First-principles data

We ran r²SCAN molecular dynamics on the recoil ejection of H from the surface of α-quartz SiO2(10-10) with 7.6 vicinal silanols per nm² (kick along the outward normal to the H atom, which has 1 H-O bond to the surface and is outermost, 1.31 nm² cell at 0 K) (remark: not checked against measurements) and found that its threshold recoil energy is 7.49 eV and its ratio of the threshold recoil energy to the frozen-atom removal energy is 1.30.

We ran r²SCAN molecular dynamics on the recoil ejection of F from the surface of H-passivated Si(111) (initially one H per top-layer Si) with HF added at a coverage of 0.9 nm⁻² (topmost F, bonded to 1 surface Si atom, initial velocity along the outward normal, 1.15 nm² supercell, T = 0 K) (remark: this method missed its lab check on differences between elements' cohesive energies) and found that its threshold recoil energy is 6.54 eV and its ratio of the threshold recoil energy to the frozen-atom removal energy is 1.12.

When the recoil ejection of O from the surface of bare α-Al2O3(0001) (O bonded to 3 Al atoms of the slab and 0.14 Å lower than the highest atom, initial velocity along the outward normal, 1.37 nm² supercell, T = 0 K) is calculated with r²SCAN molecular dynamics (remark: not checked against measurements), the threshold recoil energy is 13.8 eV and the ratio of the threshold recoil energy to the frozen-atom removal energy is 1.47.

We ran r²SCAN molecular dynamics on the recoil ejection of Cl from the surface of initially bare TiN(100), then modified (N replaced by 3 Cl: 2.8 per nm²) (kick along the outward normal to the Cl atom, which has 2 Cl-Ti bonds to the surface and is outermost, 0.71 nm² cell at 0 K) (remark: not checked against measurements; the fragment may still share charge with the slab where its flight was stopped) and found that its threshold recoil energy is 6.81 eV and its ratio of the threshold recoil energy to the frozen-atom removal energy is 1.38.